DFT results

reaction Ti(CH3)Cl3(g) + 7/6 Si3H8(g) → TiSi2(s) + 3/2 SiCl2(g) + 25/6 H2(g) + CH4(g)
functional: CCSD(T) with measured sublimation enthalpies and rev-vdW-DF2's formation energy of the solid
enthalpy of reaction at 298 K: -0.01 eV

the reaction MoOF4(g) + 3 CO(g) → Mo(s) + 2 CF2O(g) + CO2(g)
functional: ωB97M-V with measured sublimation enthalpies
remark: this method missed its lab check
enthalpy of reaction at 298 K: -0.12 eV

reaction Ru(C2H5)Cp(CO)2(g) + 19/3 O3(g) → Ru(s) + 7 CO2(g) + 2 CO(g) + 5 H2O(g)
functional: ωB97M-V with measured sublimation enthalpies
remark: this method missed its lab check
enthalpy of reaction at 298 K: -52.61 eV

reaction Co(Me-amd)2(g) + 4 SiH2I2(g) → CoSi2(s) + 2 CH3NC(CH3)NCH2(g) + 2 SiI4(g) + 5 H2(g), Me-amd: N,N'-dimethylacetamidinate
functional: ωB97M-V with measured sublimation enthalpies and rev-vdW-DF2's formation energy of the solid
remark: this method missed its lab check
enthalpy of reaction at 298 K: -0.09 eV

reaction Ni(iPr-amd)2(g) + 6 SiH2Cl2(g) → NiSi2(s) + 2 CH3CH(CH3)NC(CH3)NC(CH3)CH3(g) + 4 SiHCl3(g) + 5 H2(g), iPr-amd: N,N'-diisopropylacetamidinate
functional: ωB97M(2) with measured sublimation enthalpies and rev-vdW-DF2's formation energy of the solid
remark: the same calculation in ωB97M-V missed its lab check
enthalpy of reaction at 298 K: -0.68 eV

reaction MoCl5(g) + 13/2 Si2Cl6(g) → MoSi2(s) + 11 SiCl4(g)
functional: ωB97M-V with measured sublimation enthalpies and rev-vdW-DF2's formation energy of the solid
remark: this method missed its lab check
enthalpy of reaction at 298 K: -7.69 eV

reaction Ir(CH2CHCH2)(CO)3(g) → Ir(s) + CH2CCH2(g) + 3 CO(g) + 1/2 H2(g)
functional: CCSD(T) with measured sublimation enthalpies
enthalpy of reaction at 298 K: 2.54 eV

the reaction Ni(CH2CHCH2)Cp(g) + SiH4(g) → NiSi(s) + CpH(g) + CH3CHCH2(g) + H2(g)
functional: CCSD(T) with measured sublimation enthalpies and rev-vdW-DF2's formation energy of the solid
enthalpy of reaction at 298 K: -1.79 eV

the reaction Ti(CH3)Cl3(g) + [AlCl3]2(g) + 7/2 H2(g) → TiAl(s) + Al(CH3)Cl2(g) + 7 HCl(g)
functional: ωB97M-V with measured sublimation enthalpies and rev-vdW-DF2's formation energy of the solid
remark: this method missed its lab check
enthalpy of reaction at 298 K: 7.18 eV

the reaction RhF6(g) + B2H6(g) → Rh(s) + 2 BF3(g) + 3 H2(g)
functional: ωB97M-V with measured sublimation enthalpies
remark: this method missed its lab check
enthalpy of reaction at 298 K: -17.31 eV

the reaction NbH3Cp2(g) + 4 SiH2Cl2(g) → NbSi2(s) + 2 SiCl2(g) + 5 C2H2(g) + 7/2 H2(g) + 4 HCl(g)
functional: ωB97M(2) with measured sublimation enthalpies and rev-vdW-DF2's formation energy of the solid
remark: the same calculation in ωB97M-V missed its lab check
enthalpy of reaction at 298 K: 14.76 eV

TaI5(g) + 13/4 SiH2Cl2(g) → TaSi2(s) + 5/4 SiI4(g) + 13/2 HCl(g)
functional: ωB97M-V with measured sublimation enthalpies and rev-vdW-DF2's formation energy of the solid
remark: this method missed its lab check
enthalpy of reaction at 298 K: 2.68 eV

reaction 3 AlH3(N(CH3)3)(g) + 1/2 [Cu(Me-amd)]2(g) → CuAl2(s) + AlH2(Me-amd)(g) + 3 N(CH3)3(g) + 7/2 H2(g), Me-amd: N,N'-dimethylacetamidinate
functional: ωB97M-V with measured sublimation enthalpies and rev-vdW-DF2's formation energy of the solid
remark: this method missed its lab check
enthalpy of reaction at 298 K: -1.24 eV

reaction Ni(PF3)4(g) + 1/2 [AlI3]2(g) + 3/2 H2(g) → NiAl(s) + 4 PF3(g) + 3 HI(g)
functional: CCSD(T) with measured sublimation enthalpies and rev-vdW-DF2's formation energy of the solid
enthalpy of reaction at 298 K: 3.92 eV

the reaction 2 Ni(EtCp)2(g) + 1/2 Si2Cl6(g) + 7/2 H2(g) → Ni2Si(s) + 4 EtCpH(g) + 3 HCl(g), EtCpH: 1-ethylcyclopentadiene
functional: ωB97M(2) with measured sublimation enthalpies and rev-vdW-DF2's formation energy of the solid
remark: the same calculation in ωB97M-V missed its lab check
enthalpy of reaction at 298 K: 0.87 eV

reaction 13/3 AlH3(N(CH3)3)(g) + TiI4(g) → Al3Ti(s) + 4/3 AlI3(g) + 13/3 N(CH3)3(g) + 13/2 H2(g)
functional: ωB97M-V with measured sublimation enthalpies and rev-vdW-DF2's formation energy of the solid
remark: this method missed its lab check
enthalpy of reaction at 298 K: -1.51 eV

the reaction 5 MoCl4(g) + 16 SiHCl3(g) → Mo5Si3(s) + 13 SiCl4(g) + 16 HCl(g)
functional: CCSD(T) with measured sublimation enthalpies and rev-vdW-DF2's formation energy of the solid
enthalpy of reaction at 298 K: -9.59 eV

reaction 3/2 [RhCl(CO)2]2(g) + 11 SiH3Cl(g) → Rh3Si4(s) + 7 SiCl2(g) + 6 CO(g) + 33/2 H2(g)
functional: ωB97M-V with measured sublimation enthalpies and rev-vdW-DF2's formation energy of the solid
remark: this method missed its lab check
enthalpy of reaction at 298 K: 3.48 eV

reaction RhH(PF3)4(g) + Al(C2H5)3(g) → RhAl(s) + 4 PF3(g) + 3 C2H4(g) + 2 H2(g)
functional: ωB97M-V with measured sublimation enthalpies and rev-vdW-DF2's formation energy of the solid
remark: this method missed its lab check
enthalpy of reaction at 298 K: 1.89 eV

reaction 11/2 AlH3(N(CH3)3)(g) + TaF5(g) → Al3Ta(s) + 5/2 AlHF2(g) + 11/2 N(CH3)3(g) + 7 H2(g)
functional: CCSD(T) with measured sublimation enthalpies and rev-vdW-DF2's formation energy of the solid
enthalpy of reaction at 298 K: -1.29 eV

reaction 2 Ru(C6H6)(chd)(g) + 9 SiH2Cl2(g) → Ru2Si3(s) + 4 C6H6(g) + 6 SiHCl3(g) + 8 H2(g), chd: 1,3-cyclohexadiene
functional: ωB97M-V with measured sublimation enthalpies and rev-vdW-DF2's formation energy of the solid
remark: this method missed its lab check
enthalpy of reaction at 298 K: -6.59 eV